Simulation summary

HISS gives interstitial hydrogen near the interface between amorphous La<sub>2</sub>O<sub>3</sub> and the underlying amorphous SiO<sub>2</sub> (4.0 Å into the amorphous La2O3 from interface 1, bonded to 1 O at charge +2, bonded to 2 La at charge -1) (remark: one site in one model; not converged with the cell's size; its depth differs with its charge; the same calculation in HSE06 missed its lab check) a +2/+1 CTL referenced to the VBM of amorphous La<sub>2</sub>O<sub>3</sub> of 1.11 eV.

DFT-HSE06 gives missing O atom near the interface of amorphous La<sub>2</sub>O<sub>3</sub> with amorphous HfO<sub>2</sub> (4.1 Å into the amorphous HfO2 from interface 2, at a site bonded to 3 Hf) (remark: one site in one model; this method missed its lab check) a +1/0 CTL referenced to the VBM of amorphous La<sub>2</sub>O<sub>3</sub> of 3.15 eV, a conduction band minimum of amorphous La<sub>2</sub>O<sub>3</sub> minus the (+1/0) charge transition level of 1.58 eV, a +1/0 CTL referenced to the VBM of amorphous HfO<sub>2</sub> of 3.89 eV and a conduction band minimum of amorphous HfO<sub>2</sub> minus the (+1/0) charge transition level of 1.66 eV.